Simulation summary

compound  system  theory  remark  result
bare W(110)  Mo(CO)6 adsorbed on a full inhibitor layer of N,N-dimethylaniline (bound by PhNMe2 → C8H10N* + ½ H2; 2.0 per nm²), 1.48 nm² cell  r2SCAN+rVV10  -  shortest distance from the molecule's O to the surface's W 2.24 Å; vertical distance of the precursor's Mo above the undisturbed layer's highest heavy atom 1.9 Å; net charge of the adsorbed molecule by Bader charge analysis -0.41 e
amorphous In-Ga-Zn oxide (In:Ga:Zn = 2:1:2)  O atom (neighbours In at 2.08 Å (which has 5 O), In at 2.09 Å (5 O), In at 2.18 Å (6 O); 2.96 Å from the defect) at an O vacancy (charge +1; the missing O was bonded to 3 In and 1 Ga; nearest metals Ga at 1.8 Å, In at 2.4 Å, In at 2.4 Å, In at 2.5 Å and Ga at 3.6 Å)  r²SCAN  not checked against measurements; a learned potential made the glass; this form is never the stable one in HSE06  ¹⁷O a_iso -41.8 MHz; smallest-magnitude ¹⁷O A-tensor principal component -33.2 MHz; principal ¹⁷O HFCC (middle in magnitude) -33.7 MHz; ¹⁷O HFC tensor principal value of greatest magnitude -58.4 MHz
Ti(CH2) on Si-terminated TiSi(210) (b < c < a setting)  -  rev-vdW-DF2  this method missed its lab check  energy of formation from Ti(s), CH4(g) and H2(g) 1.40 eV
gaseous HfCp2H2  name: bis(cyclopentadienyl)dihydridohafnium  binary-encounter-Bethe (BEB) theory on Hartree-Fock orbitals with an ωB97M-V threshold  not checked against measurements; Hartree-Fock's electronic state may differ from DFT's  total cross section for ionization by electron impact at 70 eV 26.3 Å²; total cross section for ionization by electron impact at 100 eV 25.4 Å²; total cross section for ionization by electron impact at 200 eV 20.0 Å²; total cross section for ionization by electron impact at 500 eV 11.7 Å²; total cross section for ionization by electron impact at 1000 eV 7.06 Å²